zinc-blende CdTe, Cd vacancy defect neighboring F replacing Te (v(Cd)–F(Te)), Cs geometry, charge q = +1 by PBEsol at r²SCAN's lattice (remark: the structure may be metastable in r2SCAN) → mean bond length d_F–Cd from the defect F to its 2 nearest Cd atoms (64-atom host supercell, 1×1×1 k-mesh) 2.196 angstrom